Calculated properties

* bare W(110) surface, HfCl4 adsorbed on a full inhibitor layer of FC6H4NH2 (bound by FC6H4NH2 → C6H5NF* + ½ H2; 2.7 per nm²), 1.48 nm² cell: r2SCAN+rVV10 d_min(Cl_molecule–H_inhibitor) 2.54 angstrom, d_min(Hf_molecule–N_inhibitor) 2.52 angstrom, z(Hf, precursor) − z(top heavy atom, undisturbed layer) 1.2 angstrom, net Bader charge of the adsorbed molecule -0.06 e